Within LDA against the same mixture relaxed again, rhombohedral Fe-Co-Al-Sn compound Fe7CoAlSn (R3m, rhombohedral) (compare: mixture) is found to have a formation energy with respect to competing phases (LDA) of 8 meV atom⁻¹. Within r2SCAN, the orthorhombic Fe-Ni compound FeNi2 (311) surface (Cmmm, orthorhombic) is found to have a surface energy of 2.23 J/m². tetragonal Nb2SbSi2Te (P4mm, tetragonal) was studied in r2SCAN, where its shear elastic modulus equals 74 GPa and its Young's modulus equals 184 GPa. Cs5Li3Al6TiF30 (Cm) was studied in derived from DFT (r2SCAN), where its band gap of the r2SCAN starting point for G0W0 equals 5.33 eV. Within r2SCAN+rVV10, orthorhombic GeS2 (Pmc21, orthorhombic) is found to have a calculated energy gap of 1.70 eV. When GeS2 (amorphous) is measured, the optical gap is 3.15 eV. Within r2SCAN, V2Ru3Si (P-3m1) is found to have a magnetic moment per atom of 0.00 μ_B/atom. Within r2SCAN+rVV10, monoclinic rhodium vanadium sulfide (RhVS4) (Pc, monoclinic) is found to have a calculated energy gap of 0.49 eV. orthorhombic Pt3Si was studied in r2SCAN, where its volume per atom equals 14.8 Å³ per atom. AlGeSiTe (P-3m1) was studied in r2SCAN+rVV10, where its magnetic moment per atom equals 0.00 μ_B/atom. BeNiHfS4 (P3m1) was studied in r2SCAN+rVV10, where its formation energy equals -1.23 eV/atom. the cubic V-Fe-Ga compound V3Fe4Ga (211) surface (Im-3m, cubic) was studied in r2SCAN, where its surface energy equals 2.30 J/m². triclinic lanthanum bismuth scandium oxide (LaBi2ScO6) (P-1, triclinic) was studied in r2SCAN+rVV10, where its crystallographic density D_x equals 7.37 g/cc, its energy relative to competing phases equals 27 meV atom⁻¹ and its cohesive energy E_c equals 5.66 eV/atom. Within r2SCAN+rVV10, monoclinic AsCuFeI (P21/c, monoclinic) is found to have a volume per atom of 20.4 Å³ per atom. cubic Ga2GeTe4 (Fd-3m, cubic) was studied in r2SCAN+rVV10, where its formation energy equals -0.07 eV/atom. Within r2SCAN, orthorhombic Zr-Ti-Co compound ZrTi2Co (Pnma, orthorhombic) is found to have a volume per atom of 17.0 Å³ per atom. orthorhombic magnesium gallium titanium oxide (MgGa2TiO6) (Pna21, orthorhombic) was studied in r2SCAN, where its magnetic moment per atom equals 0.00 μ_B/atom.